We ran transition-state theory on r2SCAN+rVV10 on the etch step (*CH2)SiF2(CH3) + H2O(g) → *CH3 + SiF2(CH3)(OH)(g) (H2O breaking the last Si-C back bond) on hydroxylated α-cristobalite SiO2(101) (4.9 OH/nm², single silanols) (1.63 nm² cell) (remark: this method missed its lab check on barriers) and found that its log10 of the rate of passage through the TS in s⁻¹ per free site from the gas-phase reactant at 1 Torr and 25 °C is -23.6, its log10 of the rate of passage through the TS in s⁻¹ per free site from the gas-phase reactant at 1 Torr and 250 °C is -12.9, its log10 of the rate of passage through the TS in s⁻¹ per free site from the gas-phase reactant at 1 Torr and 600 °C is -7.1, its log₁₀[k(25 °C)/s⁻¹] for reaction from the adsorbed complex is -23.3, its log₁₀[k(250 °C)/s⁻¹] for reaction from the adsorbed complex is -8.1 and its log₁₀[k(600 °C)/s⁻¹] for reaction from the adsorbed complex is -0.1.

We ran transition-state theory on RPBE//r2SCAN+rVV10 on the reaction GeH3SiH3(g) → GeH3* + SiH3* (dissociative adsorption) at two bonded surface atoms (bare Si and bare Si) on otherwise hydrogen-covered (110) surface of silicon (1.25 nm² cell) (remark: r2SCAN+rVV10 missed its lab check on barriers; a lower path may exist) and found that its lg(r/s⁻¹) per vacant site for reaction from the gas phase at 400 °C and 1 Torr is -5.3, its lg(r/s⁻¹) per vacant site for reaction from the gas phase at 600 °C and 1 Torr is -3.8, its lg(r/s⁻¹) per vacant site for reaction from the gas phase at 800 °C and 1 Torr is -2.7 and its lg(r/s⁻¹) per vacant site for reaction from the gas phase at 1000 °C and 1 Torr is -2.0.

When the reaction PH3(g) + H* → PH2* + H2(g) (exchange with a surface group; the two bonds swap partners) at a surface Ge atom next to Ge on Si(001) surface with a 2×1 surface unit cell and H termination (2.36 nm² cell) is calculated with transition-state theory on r2SCAN+rVV10 (remark: not checked against measurements), the log rate (base 10, s⁻¹ per free site) with the gas at 1 Torr as the initial state, at 400 °C is -11.3, the log rate (base 10, s⁻¹ per free site) with the gas at 1 Torr as the initial state, at 600 °C is -7.9, the log rate (base 10, s⁻¹ per free site) with the gas at 1 Torr as the initial state, at 800 °C is -5.8 and the log rate (base 10, s⁻¹ per free site) with the gas at 1 Torr as the initial state, at 1000 °C is -4.2.